DFT results

formula, symmetry, case, functional, result
La2Cu2Sn, Cmmm, -, r²SCAN, density of states within about 0.2 eV of the Fermi energy 0.744 states/eV per atom; polycrystalline shear modulus in the Voigt-Reuss-Hill approximation 22.30 GPa; Young's modulus E in the Hill approximation 59.88 GPa; Hill-averaged Poisson ratio 0.343; isotropic aggregate VP 3.608 km s⁻¹; vt (polycrystal) 1.764 km s⁻¹
TaW2Mo, Immm, at a pressure of 16 GPa, r²SCAN, density of states within about 0.2 eV of the Fermi energy 0.358 states/eV per atom; mean Fermi velocity ⟨vF⟩ 8.418 10⁵ m/s